r2SCAN meta-GGA run on trigonal rubidium thallium hafnium fluoride RbTlHfF6 (P312) (remark: doubtful) finished: orientationally averaged effective hole mass (harmonic average) = 5.787 m_e
r2SCAN+SOC run on monoclinic I1 Te1 Tl3 (C2/m) finished: orientationally averaged effective hole mass (harmonic average) = 0.364 m_e
LDA (VWN) run on trigonal potassium lithium lanthanum phosphide KLi2LaP2 (P-3m1) finished: orientationally averaged effective hole mass (harmonic average) = 0.439 m_e
r2SCAN meta-GGA run on tetragonal ordered CuIn0.5Al0.5Te2 (I-42m) finished: orientationally averaged effective hole mass (harmonic average) = 0.230 m_e
LDA+SOC run on orthorhombic ordered Mg0.5Hg0.5S (Pmn2_1) (remark: doubtful) finished: orientationally averaged effective hole mass (harmonic average) = 0.602 m_e
HLE16 run on tetragonal silver zinc aluminum oxide AgZn2AlO4 (I-42m) (remark: doubtful) finished: orientationally averaged effective hole mass (harmonic average) = 2.505 m_e
GGA-PBEsol run on tetragonal ordered Sr0.5Ca0.5HfN2 (P4mm) finished: orientationally averaged effective hole mass (harmonic average) = 0.552 m_e
MGGAC run on tetragonal ordered CsLiS0.5Se0.5 (P4mm) finished: orientationally averaged effective hole mass (harmonic average) = 1.221 m_e
DFT-LDA run on tetragonal lithium beryllium phosphide LiBeP (P4/nmm), +0.75% uniaxial strain along [001] finished: orientationally averaged effective hole mass (harmonic average) = 0.354 m_e
GGA-PBEsol run on trigonal Mg2 S5 Te1 Zn4 (P3) finished: orientationally averaged effective hole mass (harmonic average) = 0.430 m_e, isotropic shear modulus μ (Hill approximation) = 24.45 GPa, VRH Young's modulus = 65.16 GPa, stiffness matrix element C11 = 101.5 GPa, stiffness matrix element C12 = 52.44 GPa, stiffness matrix element C13 = 42.24 GPa
optB88-vdW run on monoclinic rubidium calcium thorium sulfide Rb2CaThS4 (P2/m) finished: orientationally averaged effective hole mass (harmonic average) = 1.204 m_e
GGA-PBEsol run on monoclinic rubidium silver gold selenide RbAgAu2Se2 (C2/m) finished: orientationally averaged effective hole mass (harmonic average) = 0.400 m_e, isotropic shear modulus μ (Hill approximation) = 7.74 GPa, VRH Young's modulus = 19.74 GPa, Poisson's ratio (Voigt–Reuss–Hill average) = 0.275, polycrystalline longitudinal elastic wave velocity vl = 1.860 km s⁻¹
rVV10 run on hexagonal ordered WSe1.5Te0.5 (P-6m2) (remark: doubtful) finished: orientationally averaged effective hole mass (harmonic average) = 0.818 m_e
HISS run on triclinic Cd2 Mg2 S5 Se1 Zn2 (P1) finished: orientationally averaged effective hole mass (harmonic average) = 0.485 m_e, formation energy referenced to the Cm phases of MgCdZnSe3 and MgCdZnS3 = -0.292 meV per atom
GGA-PBEsol run on Na2SrBiF (P4/mmm) (remark: doubtful: the gap is so narrow that the bands may be inverted) finished: orientationally averaged effective hole mass (harmonic average) = 0.221 m_e
mBJ run on tetragonal beryllium osmium germanide BeOsGe (I4mm) (remark: doubtful) finished: orientationally averaged effective hole mass (harmonic average) = 0.181 m_e
r2SCAN meta-GGA run on trigonal cesium rubidium bromide Cs2RbBr3 (P-3m1) (remark: doubtful) finished: orientationally averaged effective hole mass (harmonic average) = 1.619 m_e
GGA-PBEsol run on orthorhombic ordered Sc0.4Ga0.6N (Imm2) (remark: doubtful) finished: orientationally averaged effective hole mass (harmonic average) = 0.750 m_e
r2SCAN meta-GGA run on trigonal As1 O6 P1 Sn1 (P312) finished: orientationally averaged effective hole mass (harmonic average) = 0.548 m_e
r2SCAN meta-GGA run on monoclinic potassium actinium lanthanum oxide K2AcLaO4 (P2/m) finished: orientationally averaged effective hole mass (harmonic average) = 1.322 m_e
TASK run on YAsO2S (P3m1) finished: orientationally averaged effective hole mass (harmonic average) = 0.671 m_e
TASK run on tetragonal cesium gallium bromide Cs4GaBr5 (I4) (remark: doubtful) finished: orientationally averaged effective hole mass (harmonic average) = 4.399 m_e
r2SCAN+SOC run on trigonal cesium zinc scandium fluoride CsZnScF6 (P312) (remark: doubtful) finished: orientationally averaged effective hole mass (harmonic average) = 6.848 m_e
mTASK run on rhombohedral ordered Cd0.4Zn0.6S0.4Se0.6 (R3m) finished: orientationally averaged effective hole mass (harmonic average) = 0.514 m_e
LAK run on tetragonal strontium magnesium beryllium nitride SrMgBeN2 (I4mm) finished: orientationally averaged effective hole mass (harmonic average) = 0.739 m_e
DFT-LDA run on monoclinic Br2 Hg1 O2 Sr2 (C2/m) (remark: doubtful) finished: orientationally averaged effective hole mass (harmonic average) = 2.414 m_e
r2SCAN meta-GGA run on triclinic beryllium cadmium mercury telluride BeCd3HgTe5 (P1) finished: orientationally averaged effective hole mass (harmonic average) = 0.214 m_e, maximum zone-centre phonon frequency ω_max of the modelled cell = 403.7 cm⁻¹, formation energy referenced to the I-4 phases of BeCd4Te5 and BeHg4Te5 = 1.424 meV per atom
r2SCAN meta-GGA run on monoclinic ordered Ga0.5Al0.5P0.25Sb0.5As0.25 (C2) finished: orientationally averaged effective hole mass (harmonic average) = 0.246 m_e, maximum zone-centre phonon frequency ω_max of the modelled cell = 402.9 cm⁻¹, formation energy referenced to the Fmm2 phases of Ga2Al2PAs3 and Ga2Al2PSb3 = 6.837 meV per atom
rMS-RPBEl run on monoclinic ordered Mg0.5Zn0.5GeO3 (C2/c) (remark: doubtful) finished: orientationally averaged effective hole mass (harmonic average) = 2.777 m_e
r2SCAN meta-GGA run on Rb2YScSe4 (P2/m) finished: orientationally averaged effective hole mass (harmonic average) = 0.451 m_e
HSE06 hybrid DFT run on tetragonal ordered YSc0.5In0.5N2 (P4/mmm) (remark: doubtful) finished: orientationally averaged effective hole mass (harmonic average) = 0.517 m_e
vdW-DF2 run on Sr3Bi2O8 (R-3m) (remark: doubtful) finished: orientationally averaged effective hole mass (harmonic average) = 2.745 m_e